Calculated properties

crystal  symmetry  case  method  strongest IR peak position (50–150 cm⁻¹) [cm⁻¹]  maximum IR mode intensity (50–150 cm⁻¹) [km/mol per formula unit]  total IR intensity per unit volume between 50 and 150 cm⁻¹ [km/mol per Å³]  strongest IR line intensity at 50–150 cm⁻¹ normalized to the sum over the entire spectrum [%]  highest zone-centre vibrational wavenumber excluding the longitudinal-optical (LO) shift [cm⁻¹]
orthorhombic lithium aluminum disulfide  Pna2₁  window: 50 150  DFT-r2SCAN  103  0  0.01  0.0  474